With DFT (r2SCAN), we obtain for an O atom (bonded to 3 In; to 4 In without the defect; 3.65 Å from the defect) at an O vacancy holding two H (charge +2; as one H on metal and a hydroxyl; the missing O was bonded to 4 In; nearest metals In at 2.0 Å, In at 2.3 Å, In at 2.4 Å, In at 2.9 Å and In at 4.0 Å) in amorphous In2O3 (remark: not checked against measurements; a learned potential made the glass; without the cell's charged background, about 0.2 eV higher per unit of positive charge; with the core hole its sign may differ) an O 1s BE shift (initial state only) vs. mean O BE of the defect-free film of 0.38 eV and a change in the atom's initial-state O 1s binding energy on introducing the defect of 0.01 eV.
With DFT (r2SCAN), we obtain for an O atom (bonded to 1 In and 2 Ga; 2.60 Å from the defect) at an O vacancy with one H 2.9 Å away (charge -1; as H on metal; the missing O was bonded to 2 Ga and 1 Zn; the metals nearest to the vacant site are In at 2.1 Å, In at 2.1 Å, Zn at 2.2 Å, Zn at 3.3 Å and Ga at 3.4 Å) in amorphous phase of In-Ga-Zn-O with 2:1:2 cation stoichiometry (remark: not checked against measurements; a learned potential made the glass; it may ionize in a larger cell; metals trap two of the electrons, and in HSE06 such forms are almost never as stable as charge +1; includes a lasting rearrangement of the glass; without the cell's charged background, about 0.2 eV higher per unit of positive charge; with the core hole its sign may differ) an O 1s BE shift (initial state only) vs. mean O BE of the defect-free film of -0.04 eV and a change in the atom's initial-state O 1s binding energy on introducing the defect of -0.28 eV.
With DFT (r2SCAN), we obtain for an O atom (bonded to 1 In and 2 Ga; 3.85 Å from the defect) at two interstitial H from a split H2 (charge 0; as one H on metal and a hydroxyl; the metals nearest to either H are Zn at 1.7 Å, Zn at 1.7 Å, Zn at 2.3 Å, Ga at 2.4 Å and Ga at 2.6 Å) in amorphous InGaZnO4 of low density (5.53 g/cm³) (remark: not checked against measurements; a learned potential made the glass; with the core hole its sign may differ) an O 1s BE shift (initial state only) vs. mean O BE of the defect-free film of 0.31 eV and a change in the atom's initial-state O 1s binding energy on introducing the defect of 0.07 eV.
Calculations on an O atom (bonded to 3 Ga; 2.56 Å from the defect) at interstitial H (charge -1; as H on metal; nearest metals Zn at 1.6 Å, Ga at 1.8 Å, Ga at 2.9 Å, Zn at 3.1 Å and Zn at 3.2 Å) in amorphous Ga-Zn oxide (Ga:Zn = 2:1) with DFT (r2SCAN) (remark: not checked against measurements; a learned potential made the glass; usually not the lowest form at this charge; without the cell's charged background, about 0.2 eV higher per unit of positive charge; with the core hole its sign may differ) yield an O 1s BE shift (initial state only) vs. mean O BE of the defect-free film of 0.08 eV and a change in the atom's initial-state O 1s binding energy on introducing the defect of -0.17 eV.